rutile SnO2 [P42/mnm], Al on Sn's site next to In on Sn's site, charge -1, spin 1/2, about Cs symmetry, nucleus: Sn with 6 O at 2.01 to 2.18 Å, 2.18 Å from the atom with the most spin / DD-PBE0 on HSE06 geometries / net unpaired spin inside the atomic Voronoi polyhedron: -0.006 electrons
low quartz (silica), Al substituting for Si paired with Sn substituting for Si, charge +1, spin 1, about C1 symmetry, nucleus: Sn with 4 O at 1.87 to 2.05 Å, part of the defect, 2.05 Å from the atom with the most spin / DD-PBE0 on HSE06 geometries (remark: HSE06, which gave the structure, may spread the hole too far) / net unpaired spin inside the atomic Voronoi polyhedron: -0.006 electrons
4H-SiC [P63mc], Mg on Si's site next to O on C's site, 4H polytype, charge -1, spin 1/2, on the hexagonal site of C and the quasi-cubic site of Si, about Cs symmetry, nucleus: Si with 4 C at 1.89 to 1.90 Å, 2.7 Å from the atom with the most spin / PBEsol on HSE06 geometries / net unpaired spin inside the atomic Voronoi polyhedron: 0.055 electrons
ZrSiO4 [I41/amd], P on Si's site, charge 0, spin 1/2, about Cs symmetry, nucleus: Zr with 8 O at 2.19 to 2.33 Å, with the most spin / DD-PBE0 on HSE06 geometries (remark: this charge is never the stable one) / net unpaired spin inside the atomic Voronoi polyhedron: 0.723 electrons
HfZrO4 (HZO) [Pc], Ta substituting for Hf paired with Y substituting for Hf, polar orthorhombic phase, Hf and Zr in alternate (001) planes, charge +1, spin 1/2, about C1 symmetry, nucleus: Hf with 7 O at 2.09 to 2.28 Å, 2.12 Å from the atom with the most spin / r²SCAN on HSE06 geometries (remark: a lower, rearranged state exists) / net unpaired spin inside the atomic Voronoi polyhedron: -0.009 electrons
Si (silicon), substitutional Au paired with the Mn interstitial, charge -1, spin 5/2, about C3v symmetry, nucleus: Si with 3 Si at 2.33 to 2.39 Å, 1 Au at 2.43 Å and 1 Mn at 2.76 Å, 2.76 Å from the atom with the most spin, mean of 3 alike / PBEsol on HSE06 geometries (remark: not a gapped ground state in this method; sensitive to the k-mesh) / net unpaired spin inside the atomic Voronoi polyhedron: 0.072 electrons
hafnon (hafnium silicate), N substituting for O paired with Ti substituting for Hf, charge 0, spin 1/2, about Cs symmetry, nucleus: Si with 3 O at 1.62 to 1.63 Å and 1 N at 1.73 Å, 1.73 Å from the atom with the most spin / r²SCAN on HSE06 geometries / net unpaired spin inside the atomic Voronoi polyhedron: 0.011 electrons
cubic yttrium oxide, Al substituting for Y paired with Ca substituting for Y, charge 0, spin 1/2, on the Y site with 6 O at a mean 2.28 Å and the Y site with 6 O at a mean 2.28 Å, about C1 symmetry, nucleus: Y with 6 O at 2.23 to 2.38 Å, 2.28 Å from the atom with the most spin / r²SCAN on HSE06 geometries (remark: a lower, rearranged state exists) / net unpaired spin inside the atomic Voronoi polyhedron: -0.008 electrons
c-indium oxide, Mo substituting for In paired with an O self-interstitial, charge 0, spin 1/2, on the In site with 6 O at a mean 2.19 Å, about C1 symmetry, nucleus: In with 6 O at 2.12 to 2.22 Å, 3.32 Å from the atom with the most spin / HSE06 hybrid DFT / net unpaired spin inside the atomic Voronoi polyhedron: 0.004 electrons / atomic s spin population ρ_s (PAW sphere): 0.004 electrons / p-projected spin magnetization within the atom's PAW sphere: 0.001 electrons
α-Al2O3 [R-3c], C on O's site next to Y on Al's site, charge +3, spin 1/2, about C1 symmetry, nucleus: C with 2 O at 1.40 to 1.41 Å, 2 Al at 2.19 to 2.27 Å and 1 Y at 2.31 Å, part of the defect and with the most spin / r²SCAN on HSE06 geometries / net unpaired spin inside the atomic Voronoi polyhedron: 0.617 electrons
A-lanthanum oxide, Hf substituting for La paired with a vacancy on the La sublattice, charge -3, spin 1/2, about C1 symmetry, nucleus: La with 7 O at 2.32 to 2.90 Å, 3.75 Å from the atom with the most spin / PBEsol on HSE06 geometries (remark: not fully relaxed; probably depends on the cell's size) / net unpaired spin inside the atomic Voronoi polyhedron: 0.097 electrons
Ge (germanium), substitutional N paired with substitutional Si, at the measured lattice, charge 0, spin 1/2, about Cs symmetry, nucleus: Ge with 3 Ge at 2.44 to 2.45 Å, with the most spin / DD-PBE0 on HSE06 geometries / net unpaired spin inside the atomic Voronoi polyhedron: 0.401 electrons